Calculated properties

When a regular Hf atom (as a self-trapping site) near the interface of amorphous HfO2 on amorphous SiO2 (1.7 Å into the amorphous HfO2 from interface 1, at a site bonded to 6 O) is calculated with HSE06 (remark: one site in one model; the glass itself may hold the carrier; this method missed its lab check), the (0/-1) charge transition level above the VBM of amorphous HfO<sub>2</sub> is 5.11 eV, the E<sub>CBM</sub>(a-HfO<sub>2</sub>) − ε(0/-1) is 0.44 eV, the (0/-1) charge transition level above the VBM of amorphous SiO<sub>2</sub> is 5.92 eV, the E<sub>CBM</sub>(a-SiO<sub>2</sub>) − ε(0/-1) is 1.55 eV, the (-1/-2) charge transition level above the VBM of amorphous HfO<sub>2</sub> is 5.49 eV and the E<sub>CBM</sub>(a-HfO<sub>2</sub>) − ε(-1/-2) is 0.06 eV.
When a surface Ru atom (bonded to 9 Ru, and to N of the adsorbate; 0.1 Å above the adsorbate-free surface's top heavy atom; one of 2 alike) beside the adsorbed product of the step Hf(NMe2)4 → Hf(NMe2)3* + NMe2* on clean Ru(0001) surface (coverage 0.99 per nm²) is calculated with r2SCAN on r2SCAN+rVV10 geometries (remark: the product may have lower forms), the Bader charge on Ru in the ground state is 0.11 e, the Bader charge on core-ionised Ru, counting the hole's positive charge is -0.17 e and the full span of initial-state Ru 3d5/2 XPS shifts within the set of like atoms (highest − lowest) is 0.06 eV.
When the reaction Ti(Cp)* → Ti(cyclo[CCHCHCHCH])* + H* on Al-terminated γ-TiAl(110) is calculated with harmonic transition-state theory on r2SCAN+rVV10//rev-vdW-DF2 (remark: the same calculation in rev-vdW-DF2 missed its lab check on barriers; the slab's lower magnetic state isn't used), the 300 °C reverse rate constant per site at unit coverages, log10(k/s⁻¹) is 0.3.
When Mg in fcc Rh at the Σ = 11 symmetric tilt boundary, GB plane (113), rotation axis [1-10] (one solute atom per 0.84 nm²) is calculated with GGA-PBEsol (remark: only its sign in r2SCAN was checked against measurements), the Rice-Wang change in work of separation per solute atom, solute left in its as-cleaved position (negative if embrittling) is -0.84 eV.
When an O atom (bonded to 3 In; 2.82 Å from the defect) at interstitial H (charge -1; as a hydroxyl; nearest metals Ga at 2.4 Å, In at 2.7 Å, In at 2.8 Å, In at 2.8 Å and In at 3.2 Å) in amorphous In-Ga oxide (In:Ga = 2:1) is calculated with r²SCAN (remark: such values missed their lab check; a learned potential made the glass; it may ionize in a larger cell; metals trap two of the electrons, and in HSE06 such forms are almost never as stable as charge +1), the NQCC C_Q for ¹⁷O is 3.34 MHz and the quadrupolar asymmetry is 0.31.
When SiBrI<sub>3</sub>(ads) → SiI<sub>3</sub>(ads) + Br(ads) on Si-terminated tetragonal MoSi<sub>2</sub>(112) is calculated with optB88-vdW//rev-vdW-DF2 (remark: the same calculation in rev-vdW-DF2 missed its lab check), the E<sub>a</sub> from the adsorbed reactant is 0.21 eV and the TS energy vs. gas-phase reactant is -0.74 eV.
When the reaction N-H* + SiH(NMe2)3 → N-Si(NMe2)3* + H2 (first ligand exchange) on β-phase Si<sub>3</sub>N<sub>4</sub>(0001) with surface group densities of 6.0 nm⁻² (NH<sub>2</sub>) and 6.0 nm⁻² (NH) (1.50 nm² cell) is calculated with ωB97M-V//r2SCAN+rVV10 (remark: not checked against measurements), the adsorption energy prior to reaction, negative for binding is -0.69 eV, the energy change on going from the separated reactants to the separated products is -0.78 eV and the product-complex energy relative to the separated reactants (products adsorbed, not yet desorbed) is -0.27 eV.
When tetragonal Cu<sub>2</sub>Sc (I4/mmm) is calculated with GGA-PBEsol (remark: not checked against measurements), the ballistic conductance per unit area across the (001) plane is 0.489 ×10¹⁵ S/m², the ballistic conductance per unit area across the (100) plane is 0.559 ×10¹⁵ S/m², the ballistic conductance per unit area across the (110) plane is 0.599 ×10¹⁵ S/m², the ballistic conductance per unit area across the (101) plane is 0.563 ×10¹⁵ S/m², the ballistic conductance per unit area across the (111) plane is 0.592 ×10¹⁵ S/m² and the mean ballistic G/A, averaged over all planes is 0.559 ×10¹⁵ S/m².
When a C atom (bonded to O and Mo; one of 5 alike) of intact adsorbed Mo(CO)6 on clean (100)-oriented TiN surface (coverage 0.86 per nm²) is calculated with PBEsol ΔSCF on r2SCAN+rVV10 geometries (remark: not checked against measurements; a charge-transfer final state, so the main line may lie higher), the C 1s core-level shift (work function of the adsorbate-free surface added) with respect to C bound to O and Mo in gaseous molybdenum hexacarbonyl is -3.95 eV.
We ran r²SCAN on incorporated water (one molecule, as H2O or two hydroxyls) in amorphous In-Ga-Zn-O with [In]:[Ga]:[Zn] = 2:3:1 (at a site beside a void where it rests at charge 0 as two hydroxyls, with O bonded to Ga at 2.08 Å, In at 2.20 Å, In at 2.36 Å, and O bonded to In at 2.11 Å, In at 2.22 Å, Fermi level at the conduction band minimum, against water vapour) (remark: a learned potential made the glass; not checked against measurements, and a related check on crystals missed; without dispersion; one site in one model) and found that its energy required to form the defect in charge state 0 is -0.98 eV.
When the reaction HCHO* → CH2* + O* on Ni/Si-terminated NiSi(010) (axes b < a < c) is calculated with optB88-vdW//rev-vdW-DF2 (remark: not checked against measurements), the reaction energy relative to isolated adsorbed species, without coadsorbate interactions is -1.05 eV.
We ran r2SCAN-D4//ωB97X-D3(BJ) on the gas-phase dissociative ionization e⁻ + SiCpCl2 → SiCpCl + Cl⁺ + 2 e⁻ (remark: not checked against measurements) and found that its 0 K thermochemical limit for the reaction is 15.79 eV.
We ran PBEsol ΔSCF on r2SCAN+rVV10 geometries on a Si atom (in SiH2; bonded to 2 H, and to 4 Cu of the surface) of reacted SiH4 (split into SiH2 (on Cu) and 2 × H (on Cu)) on bare Cu(100) (coverage 0.99 per nm²) (remark: not checked against measurements; other products may be lower) and found that its XPS chemical shift of Si 2p3/2 vs. Si bonded to 4 H in SiH<sub>4</sub>(g) (adsorbate-free surface work function added) is -2.31 eV.
When the reaction SiH(OH)<sub>2</sub>-SiH<sub>3</sub> + H2O (Si-Si cleavage, aqueous, Si cluster model) (3 further explicit waters, in pure water, an alternative to the lowest path found, associative path) is calculated with ωB97M-V/C-PCM//B3LYP-D4 (remark: this method missed its lab check), the Gibbs free energy barrier at 25 °C (largest rise from the reactants or any preceding minimum) is 106.1 kJ mol⁻¹.
When the gas-phase silylation WCl5 + SiH2Cl2 → W(SiHCl2)Cl4 + HCl is calculated with ωB97X-D3(BJ), the length of the newly formed W–Si bond in the first product is 2.49 angstrom, the Mayer bond order (MBO) of the newly formed W–Si bond in the first product is 0.86, the net atomic charge of W in the first product by Hirshfeld partitioning is 0.36 e, the newly formed H–Cl bond distance in product 2 is 1.28 angstrom and the BO_Mayer(H–Cl) of the new bond in product 2 is 0.99.
We ran r2SCAN on HSE06 geometries on a Cu interstitial (Cu<sub>i</sub>) in monoclinic HfO<sub>2</sub> (P2<sub>1</sub>/c) (charge +2, spin 1/2, about Ci symmetry, nucleus: Cu with 4 O at 1.90 to 1.91 Å and 2 Hf at 2.55 Å, part of the defect and with the most spin) and found that its net unpaired spin inside the atomic Voronoi polyhedron is 0.568 electrons.
When Cu substituting for Al at the coincidence interface of Al-terminated θ-CuAl2(001) with Ti(0001) (substituting for Al 0.8 Å from the interface plane, one antisite atom per 1.08 nm², matched at 3:15 surface cells, rotated by 15°, Ti strained by 0.1% and -3.6%) is calculated with r²SCAN (remark: not checked against measurements; an idealized interface, with no sites tried inside the Ti; the partner has distorted; may not be fully relaxed; the host has moments that may be an artifact; the interface was relaxed in a higher electronic state), the solute binding energy relative to a substitutional site in bulk CuAl<sub>2</sub>, negative if bound is -0.32 eV.
We ran HSE06 on polar orthorhombic (Pca21) HfO2 with V on 6.25% of the cation sites and N on 3.12% of the anion sites (stress-free, one quasi-random Hf30V2O62N2 cell, single domain, axis 1 the long one and 3 along the polarization as counted from fluorite) (remark: not checked against measurements) and found that its stiffness tensor element c<sub>11</sub> is 297 GPa, its stiffness tensor element c<sub>22</sub> is 397 GPa, its stiffness tensor element c<sub>33</sub> is 395 GPa, its stiffness tensor element c<sub>23</sub> is 126 GPa, its stiffness tensor element c<sub>13</sub> is 81 GPa and its stiffness tensor element c<sub>12</sub> is 114 GPa.
We ran CCSD(T)//PBE0-D3(BJ) on the gas-phase reaction ScCl3(NH2Me) → ScCl3 + MeNH2 (remark: not checked against measurements) and found that its DH_298 (bond dissociation enthalpy) is 177.7 kJ mol⁻¹.
We ran HISS on one added water molecule (whole or as two hydroxyls) in amorphous In-Ga oxide (In:Ga = 1:5) (at a site beside a void where it rests at charge 0 as two hydroxyls, with O bonded to Ga at 1.89 Å, In at 2.20 Å, Ga at 2.26 Å, and O bonded to Ga at 1.93 Å, Ga at 1.94 Å) (remark: a learned potential made the glass; not checked against measurements, and a related check on crystals missed; one site in one model) and found that its energy of the dissociated state (two OH groups) relative to the molecular state is -0.62 eV.
We ran detailed balance with unit sticking on rev-vdW-DF2 on Hacac adsorbed on Al/Sc-terminated Al3Sc(111) (Hacac: acetylacetone (enol)) (remark: this method missed its lab check on binding energies) and found that its log10 k<sub>des</sub> (s⁻¹) at 200 °C is 1.4, its log10 k<sub>des</sub> (s⁻¹) at 300 °C is 4.4 and its log10 k<sub>des</sub> (s⁻¹) at 400 °C is 6.4.
We ran LDA on PBEsol geometries on random substitution of silicon by carbon in tetragonal Si<sub>2</sub>W (I4/mmm) (3.2 per 100 lattice sites, or 5% of the Si sites) (remark: many defects may have changed form on relaxing) and found that its Fermi-level DOS per atom is 0.15 states/(eV atom).
We ran HSE06 (relaxed in HSE06) on interstitial H in amorphous In-Ga-Zn-O with an In:Ga:Zn atomic ratio of 1:1:4 (mean over sites) (remark: a learned potential made the glass; probably too shallow; leaves out levels buried in the valence band, so may be too shallow) and found that its filled H KS level vs. CBM, -1 charge state is -2.01 eV.
We ran HSE06 on a substitutional Y impurity at the W site (Y<sub>W</sub>) in 2H-S<sub>2</sub>W (P6<sub>3</sub>/mmc) (remark: not checked against measurements) and found that its ε(−/2−) − E<sub>v</sub> is 0.96 eV and its E<sub>c</sub> − ε(−/2−) is 0.63 eV.
When an ordered monolayer of the silanetriol C11H26O3Si (O-H* + R-Si(OH)3 → O-Si(OH)2R* + H2O, R = undecyl) on (101) surface of α-cristobalite SiO<sub>2</sub> with a single-silanol density of 4.9 nm⁻² is calculated with BEEF-vdW on rev-vdW-DF2 geometries (remark: not checked against measurements; the silanes aren't cross-linked; a small difference, which magnifies errors), the ΔE<sub>rxn</sub> per additional molecule for a coverage change from 2.45 to 4.90 nm⁻² (exothermic if negative) is -1.0 eV.
We ran optB88-vdW//rev-vdW-DF2 on MoO<sub>2</sub>Cl<sub>2</sub> on Mo(110) with 8.0 preadsorbed Cl atoms per nm² (1.12 nm² cell) (remark: the same calculation in rev-vdW-DF2 missed its lab check on clean surfaces; the layer rearranges into a higher form than its reference, and a lower one may exist; it may split as it lands) and found that its adsorption energy relative to that on the clean surface (positive = destabilized) is 3.56 eV.
When the reaction Zr(OCH3)2* + F* + CH3OH(g) → Zr(OCH3)3* + HF(g) at a top Zr atom (originally bonded to 6 F) on β-ZrF4(100) (1.54 nm² cell) is calculated with r2SCAN+rVV10 (remark: not checked against measurements; a state may be metastable), the reaction energy of the ligand's uptake is 0.47 eV.
When the gas-phase dissociative ionization e⁻ + Ge(OMe)4 → Ge(OMe)3 + OCH3⁺ (rearranged) + 2 e⁻ is calculated with B2GP-PLYP-D3(BJ)//ωB97X-D3(BJ) (remark: not checked against measurements), the 0 K thermochemical limit for the reaction is 11.09 eV.
When tetragonal-phase (P4mm) PbTiO<sub>3</sub>(001) with RuO<sub>2</sub>-terminated SrRuO<sub>3</sub>(001) top and bottom contacts shorted together (17 cation planes thick, ending in PbO, cubic perovskite SrRuO3 strained to fit the film, abrupt single-domain model, with Ba in place of all the outermost cations at its top interface, polarized toward the top interface) is calculated with PBEsol on r2SCAN+rVV10 geometries (remark: not checked against measurements; carriers spilled into the film in r2SCAN+rVV10, so barriers and fields reflect a pinned band edge, not the interface), the electric field in the film perpendicular to the interfaces (positive in the polarisation direction) is -3.6 MV/cm.
When gaseous SiH2Cl (name: chlorosilyl radical) is calculated with ωB97X-D3(BJ), the zero-point energy is 0.456 eV.
When an O atom (neighbours Ga at 1.88 Å (which has 4 O), In at 2.13 Å (6 O), In at 2.15 Å (5 O); 2.44 Å from the defect) at an O vacancy holding one H (charge +1; as H on metal; the missing O was bonded to 3 In and 1 Zn; nearest metals In at 2.1 Å, In at 2.1 Å, In at 2.5 Å, Zn at 2.7 Å and Ga at 3.1 Å) in amorphous phase of InGaZnO<sub>4</sub> (3 K/ps quench) is calculated with LAK ΔSCF on r2SCAN geometries (remark: not checked against measurements; a learned potential made the glass; without the cell's charged background, about 0.2 eV higher per unit of positive charge), the O 1s binding energy relative to the average for oxygen in the defect-free film is -0.15 eV.
We ran transition-state theory on optB88-vdW//r2SCAN+rVV10 on the reaction SiMe2(C2H4CF3)(NMe2) → SiMe2(C2H4CF3)* + NMe2* (SiMe2(C2H4CF3)(NMe2) = (dimethylamino)dimethyl(3,3,3-trifluoropropyl)silane) on amorphous Al<sub>2</sub>O<sub>3</sub> surface with an OH density of 7.2 nm⁻² (1.11 nm² cell, gas at 10 Pa) (remark: r2SCAN+rVV10 missed its lab check on sticking probabilities; crowded by its periodic images; one patch of a glass that a learned potential made; other bonds change too; the product can fall back, so it assumes a further step that takes 1 s; the slab has a lower form; with estimated vibrations) and found that its base-10 logarithm of the per-site net rate in s⁻¹ at 150 °C, assuming no competing reactions is -18.5, its base-10 logarithm of the per-site net rate in s⁻¹ at 250 °C, assuming no competing reactions is -18.2, its base-10 logarithm of the per-site net rate in s⁻¹ at 350 °C, assuming no competing reactions is -18.3 and its base-10 logarithm of the per-site net rate in s⁻¹ at 450 °C, assuming no competing reactions is -18.3.